Computed values

- Cu1 Rh2 Se4 (I41/amd, #141), Pt on the Rh site, 1/8 substitution: r2SCAN density of states within about 0.4 eV of the Fermi level 0.419 states/eV per atom
- Ca2 Pd2 Si1 (Fdd2, #43), neutral antisite Pd on the Ca sublattice, supercell of 30 atoms: HSE06 density of states within about 0.4 eV of the Fermi level 0.249 states/eV per atom
- Al1 B4 Ti3 (Pmmm, #47), neutral antisite B on the Al sublattice, supercell of 32 atoms: PBEsol density of states within about 0.4 eV of the Fermi level 0.426 states/eV per atom
- Mn1 Pt8 (I4/mmm, #139): r2SCAN density of states within about 0.4 eV of the Fermi level 1.015 states/eV per atom, spin polarisation near the Fermi level 14.58 %, largest spin moment on one atom 4.122 μB